Simulation summary

| Compound | Symmetry | System | Theory | Remark | Result |
|---|---|---|---|---|---|
| HfO2/SiO2 on strained Si0.5Ge0.5(001) with the in-plane lattice constant of Si | - | model's 20 Ge atoms bonded to three Si and one Ge in the Si0.5Ge0.5 in a stack | PBEsol on HSE06 geometries | atoms' shifts narrowly missed their lab check; one small model of the interface; the alloy is an ordered stand-in | mean initial-state Ge 2p binding-energy shift (relative to the mean line inside the Si0.5Ge0.5) -0.01 eV; lowest initial-state Ge 2p binding-energy shift (relative to the mean line inside the Si0.5Ge0.5) -0.30 eV; highest initial-state Ge 2p binding-energy shift (relative to the mean line inside the Si0.5Ge0.5) 0.09 eV |
| amorphous phase of In-Ga-Zn-O with 4:1:1 cation stoichiometry | - | In atom (with a share of the trapped electrons; neighbours O at 2.21, 2.28, 2.32, 2.33 and 2.36 Å; nearest metal Ga at 3.23 Å; 1.97 Å from the defect) at an O vacancy (charge 0; the missing O was bonded to 3 In and 1 Zn; nearest metals In at 1.9 Å, In at 2.0 Å, In at 2.4 Å, Zn at 2.7 Å and Ga at 3.6 Å) | LAK on r2SCAN geometries | such values missed their lab check, which had only other elements; a learned potential made the glass; it may ionize in a larger cell; the sign means little, as η is near 1 | quadrupole coupling C_Q of ¹¹⁵In 112 MHz; field-gradient asymmetry η 0.80 |
| α-quartz silicon dioxide | - | germanium–oxygen defect pair (Ge_{Si}–O_{i}), charge +1, spin 1/2, about C1 symmetry, nucleus: O with 1 O at 1.31 Å and 1 Si at 1.76 Å, part of the defect, 1.31 Å from the atom with the most spin | DFT-HSE06 | - | net p spin on the atom (in its PAW sphere) 0.375 electrons |
| gaseous IrH(PF3)4 | - | name: hydridotetrakis(trifluorophosphine)iridium | ωB97X-D3(BJ) | - | largest P-Ir-P angle 119 degrees |
| gas-phase reaction GeH3(hmds) → GeH2 + SiMe3(NHSiMe3) | - | hmds: bis(trimethylsilyl)amido | CCSD(T)//PBE0-D3(BJ) | not checked against measurements | activation enthalpy at 298 K (one step) 223.8 kJ/mol |
| gas-phase dissociative ionization e⁻ + W(NtBu)2(NMe2) → W(NtBu)(NMe2) + NtBu⁺ (rearranged) + 2 e⁻ | - | - | B2GP-PLYP-D3(BJ)//ωB97X-D3(BJ) | not checked against measurements; a ground state's spin is unsure | thermochemical threshold energy at 0 K 12.22 eV |
| asymmetric Σ9 [1-10] (771)//(-5-57) tilt boundary in face-centered cubic iridium | - | - | LAK + Landauer transport | the same calculation in r2SCAN missed its lab check | specific resistance 0.628 fΩ m²; mean electron reflection probability (incident from the (771) grain) 55.7 %; mean electron reflection probability (incident from the (-5-57) grain) 53.8 %; Landauer conductance per area 0.8721 ×10¹⁵ S/m² |
| aqueous [Cd(C2H8N2)(H2O)4]²⁺ | - | octahedral, singlet, ligand bound by 2 amine N; ligand, in any protonation state: ethylenediamine | B3LYP-D4/C-PCM with no outer waters | - | bond length from Cd to the ligand's amine N 2.332 Å; shortest bond length from Cd to water 2.366 Å; longest bond length from Cd to water 2.409 Å |
| O-deficient, Ca-doped monoclinic HfO2 (P21/c), 3.12% of cation sites holding Ca and 1.56% of O sites empty for charge neutrality | - | σ = 0, single SQS configuration, Hf31CaO63 | HSE06 on r2SCAN+rVV10 geometries | not checked against measurements | highest filled level relative to the polar Pca21 phase's (aligned at the anions) 0.04 eV; lowest empty level relative to the polar Pca21 phase's (aligned at the anions) 0.23 eV |
| a-Ga-Zn-O (cation ratio Ga:Zn = 1:1) | - | O atom (bonded to 1 Ga and 3 Zn at 1.89 to 2.05 Å), defect-free quenched configuration #1 | r2SCAN with semicore states | such values missed their lab check; a learned potential made the glass | quadrupole coupling C_Q of ¹⁷O 2.49 MHz |
| an isolated pair of neutral Ta and Pt atoms | - | lowest electronic state found | scalar-relativistic r2SCAN | - | highest occupied orbital energy (1.6 Å apart) -3.87 eV; highest occupied orbital energy (1.8 Å apart) -4.06 eV; highest occupied orbital energy (2 Å apart) -4.27 eV |
| antiparallel 2L SnSe2 at the AbC AcB → AbC BaC sliding midpoint | - | under +2% biaxial strain, stacking listed bottom to top, anions in uppercase | r2SCAN+rVV10 | not checked against measurements | energy relative to AbC AcB stacking 23.08 meV per unit cell; interlayer spacing between the facing atomic planes 3.200 Å |
| gas-phase ion-pair formation e⁻ + Zn(OEt) → Zn⁺ + OEt⁻ + e⁻ | - | - | B2GP-PLYP-D3(BJ)//ωB97X-D3(BJ) | not checked against measurements | thermochemical threshold energy at 0 K 8.89 eV |
| N2O on an otherwise clean Rh(111) surface | - | molecularly adsorbed at 1.01 per nm² | r2SCAN+rVV10 | at best metastable, as a reacted form is lower in r2SCAN+rVV10 | net Bader charge on the adsorbate -0.67 e; work function change on adsorption 0.41 eV |
| neutral Se atom interacting with a neutral Ta atom in vacuum | - | lowest state found, E(AB) − E(A) − E(B) | scalar-relativistic MP2 | not checked against measurements; lacks spin-orbit coupling, which matters here | interaction energy (1.6 Å apart) 8.516 eV; interaction energy (1.8 Å apart) -0.837 eV; interaction energy (2 Å apart) -4.295 eV |
| gallium(III) arsenide | #216 | equitriaxial tensile stress state | DFT-r2SCAN | - | triaxial modulus 3B (three times the bulk modulus) 216 GPa |